First-principles data

We ran r²SCAN + T-matrix and Boltzmann transport on Si-site Ca in zinc-blende Ge0.5Si0.5 [F-43m, cubic] (ordered model, neutral, Ca relaxed off the site) (remark: this method missed its lab check; rough, as it's largely extrapolated to long waves; rough, as its electronic state depends on the k-points; the real, disordered material conducts heat much less well; rough, as an atom is too loosely held to be harmonic; sensitive to a small gap between the defect's levels) and found that its κ_lat(300 K) at a defect concentration of 1×10²¹ cm⁻³ is 9.36 W m-1 K-1.
When Al-site Co in sapphire (alumina) (neutral, 1e20 defects/cm³) is calculated with HSE06 (partly with r²SCAN force constants) + T-matrix and Boltzmann transport (remark: the same calculation in r2SCAN missed its lab check), the κ_L (⊥ c, 300 K) is 34.5 W m-1 K-1 and the κ_ph(300 K) along c is 36.1 W m-1 K-1.
When Ga-site Ti in beta-gallium oxide (octahedral Ga site, charge +1, no free-carrier scattering, 1e20 defects/cm³, averaged over directions) is calculated with r²SCAN + T-matrix and Boltzmann transport (remark: this method missed its lab check on dopants that give free carriers; the defect's scattering is probably a little low; the change in the bonds probably reaches beyond the atoms calculated), the LTC at 300 K with the defect modelled solely by changes in interatomic force constants is 17.9 W m-1 K-1.
When interstitial H in 4H-SiC [P63mc] (4H polytype, charge -1, no free-carrier scattering, 1e20 defects/cm³) is calculated with HSE06 (partly with r²SCAN force constants) + T-matrix and Boltzmann transport (remark: the same calculation in r2SCAN missed its lab check on dopants that give free carriers; the defect's scattering is probably a little low), the κ_L (⊥ c, 300 K) is 303 W m-1 K-1 and the κ_ph(300 K) along c is 264 W m-1 K-1.
When Al-site P in wurtzite aluminum nitride (neutral, 1e20 defects/cm³, averaged over directions) is calculated with HSE06 (partly with r²SCAN force constants) + T-matrix and Boltzmann transport (remark: the same calculation in r2SCAN missed its lab check), the phonon thermal conductivity at 300 K with mean free paths limited to 20 nm by boundary scattering is 27.4 W m-1 K-1, the phonon thermal conductivity at 300 K with mean free paths limited to 100 nm by boundary scattering is 54.7 W m-1 K-1 and the phonon thermal conductivity at 300 K with mean free paths limited to 1000 nm by boundary scattering is 87.0 W m-1 K-1.
When zinc-blende InAs [F-43m] is calculated with r²SCAN + Boltzmann transport (3- and 4-phonon and isotope scattering) (remark: the host's gap nearly or wholly closes in this functional; only informally compared with measurements), the phonon thermal conductivity at 300 K with mean free paths limited to 20 nm by boundary scattering is 3.37 W m-1 K-1, the phonon thermal conductivity at 300 K with mean free paths limited to 100 nm by boundary scattering is 7.71 W m-1 K-1 and the phonon thermal conductivity at 300 K with mean free paths limited to 1000 nm by boundary scattering is 16.3 W m-1 K-1.
When a Ni interstitial defect in germanium-I (neutral, 1e20 defects/cm³) is calculated with PBEsol (partly with r²SCAN force constants) + T-matrix and Boltzmann transport (remark: the same calculation in r2SCAN missed its lab check; the host's gap nearly or wholly closes in this functional; rough, as an atom is too loosely held to be harmonic; sensitive to a small gap between the defect's levels), the phonon thermal conductivity at 300 K with mean free paths limited to 20 nm by boundary scattering is 5.83 W m-1 K-1, the phonon thermal conductivity at 300 K with mean free paths limited to 100 nm by boundary scattering is 10.9 W m-1 K-1 and the phonon thermal conductivity at 300 K with mean free paths limited to 1000 nm by boundary scattering is 19.0 W m-1 K-1.
When Ga-site Fe in ZB gallium arsenide (neutral, 5 unpaired electrons, 1e20 defects/cm³) is calculated with HSE06 (partly with r²SCAN force constants) + T-matrix and Boltzmann transport (remark: the same calculation in r2SCAN missed its lab check; leaves out scattering by the defect's spin or reorientation; the change in the bonds probably reaches beyond the atoms calculated), the lattice thermal conductivity κ_L at 300 K in the mass-only approximation for defect scattering is 45.2 W m-1 K-1 and the LTC at 300 K with the defect modelled solely by changes in interatomic force constants is 37.1 W m-1 K-1.
We ran PBEsol (partly with r²SCAN force constants) + T-matrix and Boltzmann transport on In on a lattice site in cubic diamond (carbon) (charge +1, 2 unpaired electrons, no free-carrier scattering, 1e20 defects/cm³) (remark: the same calculation in r2SCAN missed its lab check on dopants that give free carriers; leaves out scattering by the defect's spin or reorientation; rough, as its spin state depends on the k-points) and found that its phonon thermal conductivity at 300 K with mean free paths limited to 20 nm by boundary scattering is 58.7 W m-1 K-1, its phonon thermal conductivity at 300 K with mean free paths limited to 100 nm by boundary scattering is 139 W m-1 K-1 and its phonon thermal conductivity at 300 K with mean free paths limited to 1000 nm by boundary scattering is 223 W m-1 K-1.
We ran PBEsol (partly with r²SCAN force constants) + T-matrix and Boltzmann transport on Hf on a lattice site in diamond cubic silicon (neutral, Hf relaxed off the site, 1e20 defects/cm³) (remark: the same calculation in r2SCAN missed its lab check; from a small supercell, whose images affect the defect strongly) and found that its phonon thermal conductivity at 300 K with mean free paths limited to 20 nm by boundary scattering is 9.75 W m-1 K-1, its phonon thermal conductivity at 300 K with mean free paths limited to 100 nm by boundary scattering is 15.3 W m-1 K-1 and its phonon thermal conductivity at 300 K with mean free paths limited to 1000 nm by boundary scattering is 19.9 W m-1 K-1.
When Ti on In's site in bixbyite In2O3 [Ia-3] (C2-symmetric In site, charge +1, no free-carrier scattering) is calculated with r²SCAN + T-matrix and Boltzmann transport (remark: this method missed its lab check on dopants that give free carriers; the defect's scattering is probably a little low), the lattice thermal conductivity at 300 K for a defect concentration of 1 × 10¹⁷ cm⁻³ is 13.4 W m-1 K-1, the lattice thermal conductivity (LTC) with 1 × 10^18 defects/cm^3 at T = 300 K is 13.4 W m-1 K-1, the phononic thermal conductivity at 300 K with 1 × 10¹⁹ defects per cubic centimetre is 13.3 W m-1 K-1, the phonon thermal conductivity at 300 K and a defect density of 1 × 10²⁰ cm⁻³ is 12.6 W m-1 K-1 and the κ_lat(300 K) at a defect concentration of 1×10²¹ cm⁻³ is 9.49 W m-1 K-1.
When Fe on B's site in BN [F-43m] (neutral, 5 unpaired electrons, 1e20 defects/cm³) is calculated with HSE06 (partly with r²SCAN force constants) + T-matrix and Boltzmann transport (remark: the same calculation in r2SCAN missed its lab check; leaves out scattering by the defect's spin or reorientation), the phonon thermal conductivity at 300 K with mean free paths limited to 20 nm by boundary scattering is 57.4 W m-1 K-1, the phonon thermal conductivity at 300 K with mean free paths limited to 100 nm by boundary scattering is 138 W m-1 K-1 and the phonon thermal conductivity at 300 K with mean free paths limited to 1000 nm by boundary scattering is 235 W m-1 K-1.
We ran PBEsol (partly with r²SCAN force constants) + T-matrix and Boltzmann transport on Fe on Mg's site in MgO [Fm-3m] (charge +1, 5 unpaired electrons, no free-carrier scattering, 1e20 defects/cm³) (remark: the same calculation in r2SCAN missed its lab check on dopants that give free carriers; the defect's scattering is probably a little low; leaves out scattering by the defect's spin or reorientation) and found that its phonon thermal conductivity at 300 K with mean free paths limited to 20 nm by boundary scattering is 17.8 W m-1 K-1, its phonon thermal conductivity at 300 K with mean free paths limited to 100 nm by boundary scattering is 28.0 W m-1 K-1 and its phonon thermal conductivity at 300 K with mean free paths limited to 1000 nm by boundary scattering is 37.1 W m-1 K-1.
We ran HSE06 (partly with r²SCAN force constants) + T-matrix and Boltzmann transport on Ga-site Ti in alpha-gallium nitride (charge +1, no free-carrier scattering, 1e20 defects/cm³, averaged over directions) (remark: the same calculation in r2SCAN missed its lab check on dopants that give free carriers; from a small supercell, whose images affect the defect strongly) and found that its lattice thermal conductivity κ_L at 300 K in the mass-only approximation for defect scattering is 206 W m-1 K-1.
When In-site Ti in ZnInGaO4 (indium gallium zinc oxide) [R3m, rhombohedral] (ordered model, charge +1, no free-carrier scattering, 1e20 defects/cm³) is calculated with HSE06 (partly with r²SCAN force constants) + T-matrix and Boltzmann transport (remark: the same calculation in r2SCAN missed its lab check on dopants that give free carriers; the defect's scattering is probably a little low; the change in the bonds probably reaches beyond the atoms calculated; the real, disordered material conducts heat much less well), the κ_L (⊥ c, 300 K) is 24.6 W m-1 K-1 and the κ_ph(300 K) along c is 18.1 W m-1 K-1.
We ran PBEsol (partly with r²SCAN force constants) + T-matrix and Boltzmann transport on Sn-site Zr in rutile tin dioxide (neutral, 1e20 defects/cm³, averaged over directions) (remark: the same calculation in r2SCAN missed its lab check) and found that its lattice thermal conductivity κ_L at 300 K in the mass-only approximation for defect scattering is 37.5 W m-1 K-1 and its LTC at 300 K with the defect modelled solely by changes in interatomic force constants is 34.7 W m-1 K-1.